Simulation summary

Q: What does BLYP give for RbIn2TiCl6 (rubidium indium titanium chloride) (R3, no. 146)?
A: The net magnetic moment is 0.10 μB per atom.

Task: estimate the r2SCAN result for Pd9Ni2Au (P4/mmm) (at 6 GPa).
Answer: net magnetic moment 0.38 μB per atom